Al(N(CH3)2)(CH3) adsorbed on Mo(111) by rev-vdW-DF2 → shortest bond from adsorbate Al to surface Mo 2.67 Å, shortest bond from adsorbate C to surface Mo 2.28 Å, shortest bond from adsorbate N to surface Mo 2.25 Å, Al-C bond length within the adsorbate 2.21 Å, Al-N bond length within the adsorbate 1.95 Å, C-N bond length within the adsorbate 1.48 Å